Task: estimate the HSE06 on r2SCAN geometries result for an O atom (bonded to 2 In and 1 Ga; 2.43 Å from the defect) at an O vacancy (charge +2; the missing O was bonded to 2 In and 1 Zn; nearest metals In at 2.2 Å, Zn at 2.5 Å, Ga at 2.9 Å, In at 3.4 Å and Zn at 3.5 Å) in amorphous InGaZnO4 (cooled at 3 K/ps) (remark: such values missed their lab check; a learned potential made the glass).
Answer: ¹⁷O quadrupolar coupling constant C_Q 4.75 MHz